First-principles data

| Crystal | Case | Method | Remark | Result |
|---|---|---|---|---|
| interstitial H near the interfaces of the Si(001)/SiO₂/HfO₂ stack | 6.5 Å from interface 1 into the Si, upper Si(001)–SiO₂ interface, q = +1: bonded to 2 Si, q = -1: bonded to 1 Si | DFT-HSE06 | one site in one model; a metastable level; its depth differs with its charge; this method missed its lab check | trap energy E_T − E_V for the +1/0 transition, referenced to the Si valence band 0.90 eV; depth of the (+1/0) transition level below the Si conduction band edge 0.22 eV; Fermi level above the amorphous SiO₂ VBM at which charge states +1 and 0 have equal formation energy 4.87 eV; CTL (+1/0) depth below the a-SiO₂ CBM 2.60 eV; Fermi level above the amorphous HfO₂ VBM at which charge states +1 and 0 have equal formation energy 4.11 eV; CTL (+1/0) depth below the a-HfO₂ CBM 1.44 eV |
| a Si dangling bond (backed by three Si) near the interface of SiO2 on Si(001) under 1.5% biaxial compression | 0.9 Å into the Si from interface 2 | DFT-r2SCAN | one site in one model; the same calculation in HSE06 failed its lab check | trap energy E_T − E_V for the 0/-1 transition, referenced to the Si valence band 0.54 eV |
| interstitial H near the interface of Al2O3 on Si(001) | 0.2 Å into the Si from interface 2, the lower (001) face of Si against Al2O3, bonded to 1 O at charge +1, bonded to 1 Si at charge -1 | DFT-HSE06 | one site in one model; this method missed its lab check | trap energy E_T − E_V for the +1/-1 transition, referenced to the Si valence band 0.66 eV; depth of the (+1/-1) transition level below the Si conduction band edge 0.46 eV; Fermi level above the amorphous Al₂O₃ VBM at which charge states +1 and -1 have equal formation energy 4.09 eV; CTL (+1/-1) depth below the a-Al₂O₃ CBM 1.35 eV |
| near-interfacial nitrogen vacancy in the Si₂N₂O/Si(001) system | site in the amorphous Si₂N₂O film, 0.7 Å off interface 2, CN = 3 (Si) | HISS | one site in one model; one charge is only metastable; the defect moves or rebonds away from this site; the same calculation in HSE06 missed its lab check | trap energy E_T − E_V for the +1/0 transition, referenced to the Si valence band 1.51 eV; trap energy E_T − E_V for the +1/-1 transition, referenced to the Si valence band 1.44 eV |
| silicon monovacancy near the interface of Si₃N₄ with the (001) face of silicon | 1.1 Å into Si from interface 2, site bonded to 2 N and 2 Si | DFT-HSE06 | one site in one model; includes a wider rearrangement of the stack; this method missed its lab check | trap energy E_T − E_V for the +2/-1 transition, referenced to the Si valence band 0.65 eV; depth of the (+2/-1) transition level below the Si conduction band edge 0.47 eV; Fermi level above the amorphous Si₃N₄ VBM at which charge states +2 and -1 have equal formation energy 2.08 eV; CTL (+2/-1) depth below the a-Si₃N₄ CBM 2.37 eV; trap energy E_T − E_V for the -1/-2 transition, referenced to the Si valence band 0.87 eV; depth of the (-1/-2) transition level below the Si conduction band edge 0.26 eV |
| three-coordinated Si dangling-bond site (all three neighbours Si) near the interface of Hf₀.₅Zr₀.₅O₂/SiO₂ on a Si(001) substrate | at a depth of 0.7 Å in Si, measured from interface 4 between its lower (001) face and SiO₂ | DFT-HSE06 | one site in one model; this method failed its lab check | trap energy E_T − E_V for the 0/-1 transition, referenced to the Si valence band 0.78 eV; depth of the (0/-1) transition level below the Si conduction band edge 0.35 eV; Fermi level above the amorphous Hf₀.₅Zr₀.₅O₂ VBM at which charge states 0 and -1 have equal formation energy 4.07 eV; CTL (0/-1) depth below the a-Hf₀.₅Zr₀.₅O₂ CBM 1.24 eV; Fermi level above the amorphous SiO₂ VBM at which charge states 0 and -1 have equal formation energy 4.55 eV; CTL (0/-1) depth below the a-SiO₂ CBM 2.92 eV |
| interstitial H near the interfaces of the Si(001)/SiO₂/ZrO₂ stack | 1.0 Å into the Si from interface 1, the upper (001) face of Si against SiO2, bonded to 2 Si at charge +1, bonded to 1 Zr at charge -1 | DFT-HSE06 | one site in one model; a metastable level; a lower state of another sort isn't counted; this method missed its lab check | trap energy E_T − E_V for the +1/0 transition, referenced to the Si valence band 1.10 eV; depth of the (+1/0) transition level below the Si conduction band edge 0.03 eV; Fermi level above the amorphous SiO₂ VBM at which charge states +1 and 0 have equal formation energy 5.07 eV; CTL (+1/0) depth below the a-SiO₂ CBM 2.41 eV; Fermi level above the amorphous ZrO₂ VBM at which charge states +1 and 0 have equal formation energy 4.19 eV; CTL (+1/0) depth below the a-ZrO₂ CBM 0.87 eV |
| near-interfacial oxygen vacancy in the HfO₂/Si(001) system | within the amorphous HfO₂ layer, 0.3 Å from its boundary with the upper (001) face of Si (interface 1), 1 Hf and 2 Si in the site's first coordination shell | TASK | one site in one model; one charge is only metastable; a lower structure may be missing; the same calculation in HSE06 missed its lab check | trap energy E_T − E_V for the +2/+1 transition, referenced to the Si valence band -0.20 eV |
| near-interfacial oxygen vacancy in the Si₄O₅N₂/Si(001) system | site in the amorphous Si₄O₅N₂ film, 2.7 Å off interface 2, CN = 2 (Si) | DFT-r2SCAN | one site in one model; one charge is only metastable; a lower state of another sort isn't counted; the same calculation in HSE06 missed its lab check | trap energy E_T − E_V for the +2/+1 transition, referenced to the Si valence band -0.73 eV; trap energy E_T − E_V for the +2/0 transition, referenced to the Si valence band -0.76 eV |